Computed values

We ran GGA-PBE on a 2D sheet of NbTaS₂Te₂ (remark: doubtful) and found that its work function is 5.08 eV.